Formula, Space group, Functional, Result
PbUS3, Pnma, r²SCAN+rVV10, states at the Fermi level 0.42 per eV per atom
CsFeSbF6, P1, r²SCAN+U, magnetisation 0.27 T
Rh2IrIn3, Cmmm, DFT (r2SCAN), states at the Fermi level per eV per atom of its element (Rh 4d) 0.84; states at the Fermi level per eV per atom of its element (Ir 5d) 0.73; states at the Fermi level per eV per atom of its element (In 5s) 0.021; states at the Fermi level per eV per atom of its element (In 5p) 0.20
BaNiPdSn2, I-4m2, DFT (r2SCAN), nearest neighbours (Ni–Sn) 2.61 Å; nearest neighbours (Pd–Sn) 2.61 Å; nearest neighbours (Ba–Ni) 3.64 Å